Calculated properties

crystal & symmetry & system & method & remark & result \\
\hline
VNi (0 0 1) & P4/nmm & t_film = 10.8 Å & r²SCAN & - & density of electronic states g(E) within roughly 0.2 eV on either side of the Fermi level 0.914 states/eV per atom; spin polarization around the Fermi energy 30.36 %; maximum atom-resolved spin moment 1.701 μ_B \\
RhPt2Zn3 (1 1 0) & P4/mmm & t_film = 10.7 Å & r2SCAN+SOC & doubtful & density of electronic states g(E) within roughly 0.2 eV on either side of the Fermi level 0.394 states/eV per atom \\
β-LiSn (0 0 1) & - & t_film = 17.1 Å & PBEsol & - & density of electronic states g(E) within roughly 0.2 eV on either side of the Fermi level 0.411 states/eV per atom \\
Ba3Ag5 & - & (110) film, about 9 Å thick, with Sr for the outermost Ba & r²SCAN & - & density of electronic states g(E) within roughly 0.2 eV on either side of the Fermi level 0.503 states/eV per atom \\
VS (vanadium(II) sulfide) & Pnma & (1 1 0) facet, t_film = 4.1 Å & r²SCAN & - & density of electronic states g(E) within roughly 0.2 eV on either side of the Fermi level 0.511 states/eV per atom \\
Fe2Pt2Ni3 & C2/m & - & r²SCAN & - & density of electronic states g(E) within roughly 0.2 eV on either side of the Fermi level 0.823 states/eV per atom; spin polarization around the Fermi energy -66.30 %; maximum atom-resolved spin moment 3.101 μ_B \\
HfTaB4 & P6/mmm & (11-20) surface, 6.2 Å film & rMS-RPBEl & - & density of electronic states g(E) within roughly 0.2 eV on either side of the Fermi level 0.273 states/eV per atom \\
Sc2Hf3N4 & P-3m1 & - & r2SCAN+D3(BJ)-ATM+SOC & - & density of electronic states g(E) within roughly 0.2 eV on either side of the Fermi level 0.301 states/eV per atom \\